DFT results

formula  symmetry  functional  result
Ca3Pt2Bi3  Cmcm  r2SCAN+rVV10  nearest neighbours (Pt–Bi) 2.73 Å; nearest neighbours (Ca–Pt) 3.12 Å
Cs2NiCrSe4  C2/c  r2SCAN+rVV10  mean Bader charge (Cs) 0.80 e; mean Bader charge (Ni) 0.47 e; mean Bader charge (Cr) 1.16 e; mean Bader charge (Se) -0.81 e
Mo4ZnGaC2  P-6m2  r2SCAN  wavelength (dip in reflectance) 550 nm; reflectance (dip in reflectance) 46 %
Nb4Co2C  Fd-3m  r2SCAN  bulk modulus 216 GPa